{"compound": "ZrOsGe", "space_group": "P-62m", "method": "r2SCAN meta-GGA", "magnetic moment per atom [μB per atom]": 0.00}
{"compound": "AlSiTe", "space_group": "R-3m", "method": "G₀W₀@r2SCAN (with r2SCAN's spin-orbit coupling added)", "smallest direct bandgap in single-shot GW (G₀W₀) with spin–orbit effects [eV]": 2.11, "calculated G₀W₀+SOC gap difference Eg(direct) − Eg(fundamental) [eV]": 0.37}
{"compound": "GaSc5Te4", "space_group": "Cmcm", "method": "r2SCAN+rVV10", "calculated E_gap [eV]": 0.00}
{"compound": "Fe6Ga", "space_group": "C2/m", "method": "r2SCAN meta-GGA", "magnetic moment per atom [μB per atom]": 2.19}